First-principles data

Within GGA-PBEsol, a neutral Si vacancy (next to 3 Pd, 2 Pt, 5 Si and 3 Ti) in Ti3Pt2Pd3Si8 (space group Pm) (32-atom cell, from the pure elements) is found to have an energy of formation of 0.95 eV.

Within GGA-PBEsol, a neutral S vacancy (site 1 of 3) in a sheet of Ga8Se5S3 (32-atom cell) is found to have a calculated largest spacing between adjacent energy levels near the Fermi level of 0.712 eV and a calculated highest occupied to lowest unoccupied eigenvalue gap of 0.712 eV.

Cu substituting for Ni in half-Heusler NiMnSb (space group F-43m) (12.5% Cu) was studied in GGA-PBEsol, where its a-axis lattice constant equals 5.844 angstrom, its mean dopant–neighbour distance over the 8 closest atoms equals 2.571 angstrom and its relative variation of the volume per atom equals 1.237 %.

Within GGA-PBEsol, O4 Sb1 Ta1 (space group #7) is found to have a hole eff. mass (directional harmonic avg.) of 0.838 m₀, a GH of 52.30 GPa, an aggregate Young's modulus Y (VRH) of 125.0 GPa, a highest zone-center phonon frequency of the computed cell of 774.4 1/cm, a ν (Hill average) of 0.195 and a polycrystalline longitudinal elastic wave velocity vl of 4.226 km/s.

Within GGA-PBEsol, a neutral Zr-on-Hf antisite defect in Hf1 N2 Zr1 (space group #164) (32-site supercell) is found to have a near-Fermi-level density of states (DOS, window half-width ≈ 0.4 eV) of 0.256 states/eV per atom.

Within GGA-PBE, a (112̄0) slab of Cd1 Hg2 Se1 Te2 (space group #156) (4.6-Å-thick slab) is found to have a surface energy γ of 0.10 J m⁻².

Within GGA-PBEsol, a (100) slab of Al2 In2 O1 S5 (space group #5) (4.5-Å-thick slab) is found to have an electron affinity χ of 5.11 eV.

B at the Si position in Ge5 Si1 (space group #119) (1/5 substitution) was studied in revPBE (remark: doubtful: it includes the strain energy of another functional's geometry), where its ΔE_sub equals 1.02 eV.

Within MACE-MPA-0 (machine-learned potential), a (110) slab of c-boron nitride (3.8-Å-thick slab) is found to have a surface energy γ of 2.44 J m⁻².

Al3 Co1 Cu1 (space group #156) was studied in SevenNet-l3i5 (machine-learned potential), where its cell volume per atom equals 14.2 Å^3/atom.

Mo1 N2 Nb1 (space group #187) was studied in SevenNet-l3i5 (machine-learned potential), where its GH equals 84.11 GPa, its aggregate Young's modulus Y (VRH) equals 232.1 GPa, its C11 equals 392.0 GPa, its C12 equals 281.0 GPa, its C13 equals 242.6 GPa and its C33 equals 605.2 GPa.

Be4TeSe3 (space group P-43m) was studied in GW (G0W0@PBE), where its calculated band-gap energy equals 2.95 eV.

Within RPBE+D3, a (110) slab of zinc blende cadmium monoxide (9.1-Å-thick slab) is found to have an electron affinity χ of 4.91 eV.

N substituting for O (site 1 of 3) in Si2CO6 (space group C2) (16.7% N) was studied in WC, where its net spin magnetization integrated over the cell equals 1 μ_B and its maximum local spin moment equals 0.294 μ_B.

Within WC, KNi2Se2 (space group I4/mmm) is found to have a formation energy from the elements of -0.50 eV per atom.

A (010) slab of Ge2 Hf1 Ti1 (space group #11) (9.5-Å-thick slab) was studied in GGA-PBEsol, where its DOS at EF equals 0.311 states/eV per atom.